First-principles data

compound, symmetry, system, functional, remark, result, expt.
Mg2TaS3 (magnesium tantalum sulfide), P-3m1, -, HSE, -, DOS near E_F (about ±0.2 eV) 0.202 states/eV per atom, -
CoRu2Ag intermetallic, P4/mmm, -, BLYP+SOC, -, DOS near E_F (about ±0.2 eV) 1.306 states/eV per atom; maximum atom-resolved spin moment 0.680 Bohr magnetons; maximum magnitude of the site-projected orbital moment 0.024 Bohr magnetons, -
Pt8CuAg intermetallic, P4/m, -, HSE, -, DOS near E_F (about ±0.2 eV) 0.745 states/eV per atom, -
Ag2Te2Se, C2/m, -, LDA, -, DOS near E_F (about ±0.2 eV) 0.552 states/eV per atom, -
Ba2NbMoO6 (barium niobium molybdenum oxide), Fm-3m, at 10 GPa, MS-PBEl, not the ground state; doubtful: the cell isn't fully relaxed, DOS near E_F (about ±0.2 eV) 0.321 states/eV per atom; spin polarization ratio near the Fermi energy 41.36 %; maximum atom-resolved spin moment 1.339 Bohr magnetons, -
BaAg2Pd intermetallic, Cmcm, "ε_biax = +1.6% in the (100) plane, all other strains zero", SG4, -, DOS near E_F (about ±0.2 eV) 0.381 states/eV per atom; strain energy 2.424 meV/atom; mean in-plane stress σ_∥ (positive = tensile) 1.188 GPa, -
Y2ZnSb4 (yttrium zinc antimonide), P-4m2, -, WC, -, DOS near E_F (about ±0.2 eV) 0.342 states/eV per atom, -
UAsTe, P4/nmm, -, LDA, -, DOS near E_F (about ±0.2 eV) 2.792 states/eV per atom; spin polarization ratio near the Fermi energy 85.88 %; maximum atom-resolved spin moment 1.999 Bohr magnetons, "UAsTe (I4/mmm): ordered moment 1.29 μB (for U, neutron diffraction)"
NiCuAl2 intermetallic, P4/mmm, biaxially strained by +2% in the (001) plane, HSE, -, DOS near E_F (about ±0.2 eV) 0.173 states/eV per atom; average v_F 13.25 10⁵ m/s; strain energy 6.593 meV/atom; mean in-plane stress σ_∥ (positive = tensile) 4.656 GPa, -
Fe7Pd intermetallic, I4/mmm, -, GGA-PBEsol, -, DOS near E_F (about ±0.2 eV) 0.894 states/eV per atom; spin polarization ratio near the Fermi energy -20.06 %; Voigt–Reuss–Hill shear modulus 80.64 GPa; Young's modulus E in the Hill approximation 210.0 GPa; elastic stiffness constant C11 291.9 GPa; elastic stiffness constant C12 84.39 GPa, -
Zr2MnIr2CuAl2, P-4m2, -, r²SCAN-L, -, DOS near E_F (about ±0.2 eV) 0.424 states/eV per atom, -
Ti8Rh intermetallic, I4/mmm, -, BEEF-vdW, -, DOS near E_F (about ±0.2 eV) 1.822 states/eV per atom, -